When LaS6Th5 (#12) is calculated with r²SCAN, the energy of formation is -2.10 eV per atom.
When AsMnS (#14) is calculated with r²SCAN, the nearest neighbours (As–S) is 2.29 Å and the nearest neighbours (Mn–S) is 2.45 Å.
When HfNbP (#62) is calculated with r²SCAN, the field gradient Vzz (Hf) is 2.29 ×10²¹ V/m², the field gradient's asymmetry (Hf) is 0.77, the quadrupole coupling size (Hf) is 187 MHz, the highest NQR line (Hf) is 37.5 MHz, the field gradient Vzz (Nb) is -4.33 ×10²¹ V/m² and the field gradient's asymmetry (Nb) is 0.02.
We ran r2SCAN+U on CdCrF6Tl (#74) and found that its volume is 15.4 Å³ per atom.